First-principles data

[EV93] Ba2SbAsO7 [No. 74]: electron effective mass = 0.36 electron masses
[vdW-DF-cx] CuYCaSe3 [No. 63]: electron effective mass = 0.78 electron masses
[GGA-PBEsol] Sc2MgGeO6 [No. 146]: electron effective mass = 0.78 electron masses
[r²SCAN] MgZn4Se5 [R3m]: electron effective mass = 0.14 electron masses
[r2SCAN+D3(BJ)] In2IClBr4 [No. 1] (remark: doubtful): electron effective mass = 0.97 electron masses
[r²SCAN] Al2MgSe3S [No. 8]: electron effective mass = 0.26 electron masses
[r²SCAN] Be2Zn2STe3 [P-4m2]: electron effective mass = 0.24 electron masses
[r2SCAN+D3(BJ)-ATM] TlK3F4 [No. 221]: electron effective mass = 0.69 electron masses
[DFT-LDA] W2SeS2Te [No. 1]: electron effective mass = 0.53 electron masses
[GGA-PBEsol] Na2LiBN2 [No. 139]: electron effective mass = 0.48 electron masses
[GGA-PBEsol] In2SSe2 [No. 44]: electron effective mass = 0.11 electron masses
[GGA-PBEsol] Be4CsP2As [No. 123] (remark: doubtful: the gap is so narrow that the bands may be inverted): electron effective mass = 0.34 electron masses